DFT results

| Crystal | Symmetry | Case | Method | Remark | Result |
|---|---|---|---|---|---|
| ZrSnO$_4$ | I$\bar{4}$m2, No. 119 | - | TM | - | cell volume per atom 14.3 Å3/atom |
| HgSn$_3$Te$_3$Se | Amm2, No. 38 | keeping the PbSn$_3$Te$_3$Se lattice | PBEsol | - | wavenumber of the lowest-lying optical phonon at the Brillouin zone centre (negative if imaginary) -50.36 cm⁻¹ |
| Zr$_2$N$_2$O | I4/mmm, No. 139 | - | PET-MAD-S 1.6 (machine-learned potential) | - | polycrystalline shear modulus in the Voigt-Reuss-Hill approximation 38.32 GPa; VRH-averaged elastic modulus E 105.5 GPa; single-crystal elastic constant C11 171.2 GPa; single-crystal elastic constant C12 123.2 GPa; single-crystal elastic constant C13 112.2 GPa; single-crystal elastic constant C33 263.5 GPa |
| ScTiPd$_4$Al$_2$ | P4/mmm, No. 123 | - | BLYP | - | near-Fermi-level density of states (DOS, window half-width ≈ 0.2 eV) 0.648 states/eV per atom |
| InBAl$_6$N$_8$ | P3m1, No. 156 | - | PBEsol | without LO-TO splitting | highest Γ-point phonon frequency 1118 cm⁻¹ |
| BaCaNi | P21/m | - | GAM | without LO-TO splitting | highest Γ-point phonon frequency 176 cm⁻¹ |
| ordered Cs$_{0.5}$Rb$_{1.5}$S | P$\bar{4}$m2, No. 115 | - | vdW-DF | - | electron effective mass 0.34 m_e |
| Ba$_2$SrLa$_3$Ca$_6$ | I4mm, No. 107 | - | r2SCAN+SOC | - | cell volume per atom 46.0 Å3/atom |